| Compound | Case | Functional | Remark | Initial-state O 1s binding-energy shift (relative to its element's mean in the defect-free film) [eV] | Initial-state O 1s binding-energy shift (relative to the same atom without the defect) [eV] |
|---|---|---|---|---|---|
| a-InZnO (In:Zn = 1:1) | O atom (bonded to 1 In and 2 Zn; 3.36 Å from the defect) at an O vacancy (charge 0; the missing O was bonded to 1 In and 2 Zn; nearest metals Zn at 1.4 Å, Zn at 1.7 Å, In at 1.9 Å, Zn at 3.4 Å and Zn at 3.5 Å) | r²SCAN | not checked against measurements; a learned potential made the glass; with the core hole its sign may differ | -0.47 | -0.07 |
| a-GaZnO (Ga:Zn = 1:5) | O atom (bonded to 4 Zn; 3.49 Å from the defect) at interstitial H (charge +1; as a hydroxyl; nearest metals Ga at 2.5 Å, Zn at 2.6 Å, Zn at 2.9 Å, Zn at 2.9 Å and Zn at 3.0 Å) | r²SCAN | not checked against measurements; a learned potential made the glass; without the cell's charged background, about 0.2 eV higher per unit of positive charge; with the core hole its sign may differ | 0.33 | 0.03 |
| amorphous mixed oxide of indium, gallium and zinc in the atomic proportions 4:1:1 | O atom (bonded to 2 In and 1 Ga; 3.33 Å from the defect) at an O vacancy holding two H (charge 0; as two H on metals; the missing O was bonded to 3 In; nearest metals In at 2.1 Å, In at 2.2 Å, In at 2.2 Å, In at 3.0 Å and In at 3.4 Å) | r²SCAN | not checked against measurements; a learned potential made the glass; with the core hole its sign may differ | -0.05 | 0.04 |
| a-InGaO (In:Ga = 1:1) | O atom (bonded to 3 Ga; 2.60 Å from the defect) at interstitial H (charge -1; as a hydroxyl; nearest metals Ga at 2.3 Å, In at 2.6 Å, In at 2.7 Å, Ga at 2.7 Å and Ga at 2.7 Å) | r²SCAN | not checked against measurements; a learned potential made the glass; metals trap two of the electrons, and in HSE06 such forms are almost never as stable as charge +1; includes a lasting rearrangement of the glass; without the cell's charged background, about 0.2 eV higher per unit of positive charge; with the core hole its sign may differ | -0.66 | -0.17 |
| a-GaZnO (Ga:Zn = 1:1) | O atom (bonded to 1 Ga and 2 Zn; 3.54 Å from the defect) at an O vacancy holding one H (charge -1; as H on metal; the missing O was bonded to 2 Ga and 1 Zn; nearest metals Ga at 1.7 Å, Ga at 2.0 Å, Zn at 2.2 Å, Ga at 3.6 Å and Ga at 3.6 Å) | r²SCAN | not checked against measurements; a learned potential made the glass; metals trap two of the electrons; without the cell's charged background, about 0.2 eV higher per unit of positive charge; with the core hole its sign may differ | -0.25 | 0.05 |
| amorphous mixed oxide of indium, gallium and zinc in the atomic proportions 4:2:3 | O atom (bonded to 3 In and 1 Zn; 3.63 Å from the defect) at an O vacancy with one H 3.4 Å away (charge -1; as H on metal; the missing O was bonded to 1 In, 1 Ga and 2 Zn; the metals nearest to the vacant site are In at 1.4 Å, In at 2.1 Å, In at 2.1 Å, Zn at 3.0 Å and Ga at 3.4 Å) | r²SCAN | not checked against measurements; a learned potential made the glass; metals trap two of the electrons, and in HSE06 such forms are almost never as stable as charge +1; without the cell's charged background, about 0.2 eV higher per unit of positive charge; with the core hole its sign may differ | -0.14 | -0.15 |
| a-InZnO (In:Zn = 1:5) | O atom (bonded to 4 Zn; 2.55 Å from the defect) at an O vacancy with one H 2.7 Å away (charge -1; as H on metal; the missing O was bonded to 4 Zn; the metals nearest to the vacant site are Zn at 1.6 Å, Zn at 1.7 Å, Zn at 1.7 Å, Zn at 2.8 Å and Zn at 3.1 Å) | r²SCAN | not checked against measurements; a learned potential made the glass; metals trap two of the electrons, and in HSE06 such forms are almost never as stable as charge +1; without the cell's charged background, about 0.2 eV higher per unit of positive charge; with the core hole its sign may differ | 0.35 | 0.02 |
| a-InZnO (In:Zn = 2:1) | O atom (bonded to 3 In and 1 Zn; 3.08 Å from the defect) at interstitial H (charge -1; as a hydroxyl; nearest metals Zn at 2.4 Å, Zn at 2.7 Å, Zn at 2.7 Å, In at 2.8 Å and In at 2.9 Å) | r²SCAN | not checked against measurements; a learned potential made the glass; it may ionize in a larger cell; metals trap two of the electrons, and in HSE06 such forms are almost never as stable as charge +1; includes a lasting rearrangement of the glass; without the cell's charged background, about 0.2 eV higher per unit of positive charge; with the core hole its sign may differ | 0.15 | -0.04 |
| amorphous mixed oxide of indium, gallium and zinc in the atomic proportions 3:2:1 | O atom (bonded to 3 In and 1 Ga; 2.49 Å from the defect) at an O vacancy holding one H (charge -1; as H on metal; the missing O was bonded to 2 In, 1 Ga and 1 Zn; nearest metals Ga at 1.6 Å, In at 2.1 Å, In at 2.2 Å, Zn at 2.9 Å and Zn at 3.0 Å) | r²SCAN | not checked against measurements; a learned potential made the glass; it may ionize in a larger cell; metals trap two of the electrons, and in HSE06 such forms are almost never as stable as charge +1; without the cell's charged background, about 0.2 eV higher per unit of positive charge; with the core hole its sign may differ | 0.28 | -0.03 |
| amorphous mixed oxide of indium, gallium and zinc in the atomic proportions 1:4:1 | O atom (bonded to 3 Ga; to 3 Ga and 1 Zn without the defect; 2.11 Å from the defect) at interstitial H (charge -1; as a hydroxyl; nearest metals Zn at 2.3 Å, Ga at 2.3 Å, In at 2.5 Å, Ga at 2.8 Å and Ga at 3.0 Å) | r²SCAN | not checked against measurements; a learned potential made the glass; metals trap two of the electrons, and in HSE06 such forms are almost never as stable as charge +1; without the cell's charged background, about 0.2 eV higher per unit of positive charge; with the core hole its sign may differ | -0.65 | -0.52 |
| amorphous mixed oxide of indium, gallium and zinc in the atomic proportions 1:3:6 | O atom (bonded to 1 In and 2 Ga; 3.20 Å from the defect) at an O vacancy (charge 0; the missing O was bonded to 1 Ga and 3 Zn; nearest metals Ga at 1.6 Å, Zn at 1.7 Å, Zn at 1.8 Å, Zn at 2.7 Å and Zn at 3.0 Å) | r²SCAN | not checked against measurements; a learned potential made the glass; with the core hole its sign may differ | -0.30 | -0.20 |
| a-InZnO (In:Zn = 5:1) | O atom (bonded to 4 In; 2.95 Å from the defect) at an O vacancy (charge 0; the missing O was bonded to 3 In; nearest metals In at 1.8 Å, In at 1.9 Å, In at 2.2 Å, Zn at 3.4 Å and Zn at 3.5 Å) | r²SCAN | not checked against measurements; a learned potential made the glass; it may ionize in a larger cell; includes a lasting rearrangement of the glass; with the core hole its sign may differ | 0.14 | 0.25 |
| amorphous In$_2$O$_3$ (a-In$_2$O$_3$) | O atom (neighbours In at 2.00 Å (which has 4 O), In at 2.13 Å (6 O), In at 2.14 Å (6 O); 2.74 Å from the defect) at an O vacancy (charge +2; the missing O was bonded to 4 In; nearest metals In at 2.3 Å, In at 2.5 Å, In at 2.5 Å, In at 2.7 Å and In at 3.7 Å) | r²SCAN | not checked against measurements; a learned potential made the glass; without the cell's charged background, about 0.2 eV higher per unit of positive charge; with the core hole its sign may differ | 0.31 | 0.59 |
| a-InGaO (In:Ga = 1:5) | O atom (bonded to 2 In and 1 Ga; 2.59 Å from the defect) at an O vacancy with one H 3.0 Å away (charge -1; as H on metal; the missing O was bonded to 3 Ga; the metals nearest to the vacant site are Ga at 1.4 Å, Ga at 1.7 Å, Ga at 2.2 Å, Ga at 3.5 Å and Ga at 3.5 Å) | r²SCAN | not checked against measurements; a learned potential made the glass; metals trap two of the electrons, and in HSE06 such forms are almost never as stable as charge +1; includes a lasting rearrangement of the glass; without the cell's charged background, about 0.2 eV higher per unit of positive charge; with the core hole its sign may differ | -0.13 | -0.13 |
| amorphous mixed oxide of indium, gallium and zinc in the atomic proportions 1:2:1 | O atom (bonded to 2 In and 1 Ga; 3.13 Å from the defect) at an O vacancy with one H 2.3 Å away (charge -1; as H on metal; the missing O was bonded to 1 In, 2 Ga and 1 Zn; the metals nearest to the vacant site are Ga at 1.6 Å, In at 1.7 Å, Ga at 2.5 Å, Zn at 2.6 Å and In at 3.7 Å) | r²SCAN | not checked against measurements; a learned potential made the glass; metals trap two of the electrons, and in HSE06 such forms are almost never as stable as charge +1; without the cell's charged background, about 0.2 eV higher per unit of positive charge; with the core hole its sign may differ | -0.55 | -0.22 |
| amorphous mixed oxide of indium, gallium and zinc in the atomic proportions 2:3:1 | O atom (bonded to 2 In and 1 Ga; 3.39 Å from the defect) at an O vacancy (charge +2; the missing O was bonded to 1 In and 2 Ga; nearest metals In at 1.9 Å, Ga at 2.5 Å, Ga at 2.6 Å, Ga at 3.0 Å and Ga at 3.3 Å) | r²SCAN | not checked against measurements; a learned potential made the glass; without the cell's charged background, about 0.2 eV higher per unit of positive charge; with the core hole its sign may differ | 0.30 | 0.15 |
| amorphous mixed oxide of indium, gallium and zinc in the atomic proportions 3:1:1 | O atom (bonded to 2 In and 1 Ga; 3.47 Å from the defect) at interstitial H (charge +1; as a hydroxyl; nearest metals In at 2.3 Å, In at 2.6 Å, In at 2.7 Å, In at 2.9 Å and In at 3.3 Å) | r²SCAN | not checked against measurements; a learned potential made the glass; includes a lasting rearrangement of the glass; without the cell's charged background, about 0.2 eV higher per unit of positive charge; with the core hole its sign may differ | -0.18 | -0.40 |
| amorphous mixed oxide of indium, gallium and zinc in the atomic proportions 1:1:2 | O atom (of a hydroxyl; neighbours Ga at 1.87 Å (which has 4 O), In at 2.16 Å (5 O); H at 1.006 Å; 1.01 Å from the defect) at interstitial H (charge +1; as a hydroxyl; nearest metals Ga at 2.5 Å, Zn at 2.6 Å, Ga at 2.7 Å, In at 2.7 Å and In at 2.8 Å) | r²SCAN | not checked against measurements; a learned potential made the glass; includes a lasting rearrangement of the glass; without the cell's charged background, about 0.2 eV higher per unit of positive charge; with the core hole its sign may differ | 0.50 | 1.02 |
| a-InZnO (In:Zn = 1:3) | O atom (bonded to 4 Zn; 3.45 Å from the defect) at an O vacancy (charge +2; the missing O was bonded to 1 In and 3 Zn; nearest metals Zn at 2.1 Å, Zn at 2.1 Å, In at 2.5 Å, Zn at 2.8 Å and In at 3.3 Å) | r²SCAN | not checked against measurements; a learned potential made the glass; without the cell's charged background, about 0.2 eV higher per unit of positive charge; with the core hole its sign may differ | 0.20 | 0.09 |
| a-InGaO (In:Ga = 1:2) | O atom (bonded to 1 In and 2 Ga; 2.77 Å from the defect) at an O vacancy holding two H (charge 0; as two H on metals; the missing O was bonded to 1 In and 2 Ga; nearest metals Ga at 2.0 Å, Ga at 2.2 Å, In at 2.3 Å, Ga at 2.8 Å and Ga at 3.5 Å) | r²SCAN | not checked against measurements; a learned potential made the glass; with the core hole its sign may differ | -0.26 | -0.02 |
| amorphous In-Ga oxide (In:Ga = 2:1) | O atom (bonded to 2 In and 1 Ga; 3.25 Å from the defect) at an O vacancy (charge 0; the missing O was bonded to 3 In; nearest metals In at 1.6 Å, In at 1.9 Å, In at 2.3 Å, In at 3.3 Å and In at 3.5 Å) | r²SCAN | not checked against measurements; a learned potential made the glass; with the core hole its sign may differ | -0.76 | -0.05 |
| a-GaZnO (Ga:Zn = 2:1) | O atom (bonded to 2 Ga and 2 Zn; to 1 Ga and 2 Zn without the defect; 3.99 Å from the defect) at interstitial H (charge +1; as a hydroxyl; nearest metals Ga at 2.5 Å, Zn at 2.6 Å, Ga at 3.2 Å, Zn at 3.3 Å and Ga at 3.3 Å) | r²SCAN | not checked against measurements; a learned potential made the glass; includes a lasting rearrangement of the glass; without the cell's charged background, about 0.2 eV higher per unit of positive charge; with the core hole its sign may differ | -0.18 | 1.20 |
| amorphous In-Ga-Zn oxide (In:Ga:Zn = 1:1:4) | O atom (bonded to 4 Zn; 3.00 Å from the defect) at an O vacancy holding one H (charge -1; as H on metal; the missing O was bonded to 1 Ga and 2 Zn; nearest metals Ga at 1.6 Å, Zn at 1.7 Å, Zn at 2.3 Å, Zn at 3.1 Å and Zn at 3.2 Å) | r²SCAN | not checked against measurements; a learned potential made the glass; metals trap two of the electrons, and in HSE06 such forms are almost never as stable as charge +1; without the cell's charged background, about 0.2 eV higher per unit of positive charge; with the core hole its sign may differ | -0.28 | 0.10 |
| amorphous In-Ga-Zn oxide (In:Ga:Zn = 3:1:2) | O atom (bonded to 1 In and 2 Ga; 3.65 Å from the defect) at an O vacancy (charge 0; the missing O was bonded to 1 In and 2 Zn; nearest metals Zn at 1.7 Å, Zn at 1.8 Å, In at 1.8 Å, In at 3.2 Å and Ga at 3.5 Å) | r²SCAN | not checked against measurements; a learned potential made the glass; with the core hole its sign may differ | 0.09 | -0.07 |